Simulation summary

crystal & space group & method & energy of formation [eV/atom] & observed \\
\hline
hexagonal Bi2Ti2PoS4 & P-6m2 & r2SCAN+D4 & -0.95 & - \\
LiHf2N3 & Cmcm & DFT-PBE & -1.47 & - \\
K4ZnBi2 & R-3m & r2SCAN+rVV10 & -0.46 & - \\
LiH & P63/mmc & DFT-r2SCAN & -0.44 & LiH (Fm-3m): formation enthalpy -90.54 kJ/mol (298.15 K) \\